Simulation summary

[LDA (VWN)] Ni3RuSi8 (space group P4/mmm, no. 123) (remark: doubtful): density of states N(E) averaged over approximately E_F ± 0.4 eV = 0.251 states/eV per atom
[DFT (LDA)] fluorite-type cobalt disilicide (space group Fm-3m, no. 225): lowest zone-center optical phonon frequency (negative if imaginary) = 350.9 cm⁻¹
[PET-OMat-S (machine-learned potential)] C4Si2Ta3Ti3 (space group P3m1, no. 156): compression modulus = 210 GPa
[SevenNet-0 (machine-learned potential)] BiLiO6Sn2 (space group R3, no. 146): compression modulus = 105 GPa
[DFT-PBE] gamma-silicon nitride, +3.6% shear strain between [001] and [110]: nearest-neighbor distance averaged over all atoms = 1.812 Å, shortest bond length from N to its first coordination sphere = 1.764 Å, longest N–neighbour distance in the first coordination sphere = 1.895 Å
[DFT-PBEsol] Na4FeO3 (space group Cc), +1% uniaxial strain along [001]: net spin moment = 0.50 μB/atom
[PET-OMat-S (machine-learned potential)] lanthanum tantalate (space group P2/c, no. 13): lowest zone-center optical phonon frequency (negative if imaginary) = 96.78 cm⁻¹
[GW (G0W0@PBE)] ordered WSe0.5Te1.5 (space group P3m1, no. 156) (remark: doubtful): calculated band gap E_g = 0.86 eV